Calculated properties

Calculations on two-step thermal ALD of Ir on the Ir(111) substrate (A: Ir(Me-amd)(CO)₂, B: SiH(CH₃)₃) (doses: 10 Pa for 2 s then 100 Pa for 10 s, with 5 s purges, Me-amd: N,N'-dimethylacetamidinate) with a mean-field microkinetic model on optB88-vdW//rev-vdW-DF2 (worse than guessing on published processes) (remark: this model missed its lab check; the model has no sink for the precursor's carbon, so any that stays limits growth; no growth of Ir, with solid C favoured; that may be false, as this functional puts deposition too far uphill; not yet steady) yield a net Ir atom uptake per ALD cycle at 100 °C of 0.047 atoms/nm².
Calculations on the Ir(CH₂CHCH₂)₃/SiH₂I₂ thermal ALD process for IrSi on Si-terminated IrSi(011) (b < a < c) (doses: 10 Pa for 2 s then 100 Pa for 10 s, with 5 s purges) with a mean-field microkinetic model on rev-vdW-DF2 (worse than guessing on published processes) (remark: this model missed its lab check; growth from the precursor alone may be false; the model has no sink for the precursor's carbon, so any that stays limits growth; some by-products' volatility is assumed; no growth of IrSi; that may be false, as this functional puts deposition too far uphill) yield a net Ir atom uptake per ALD cycle at 100 °C of 0.00 atoms/nm² and a net Si atom uptake per ALD cycle at 100 °C of 0.00 atoms/nm².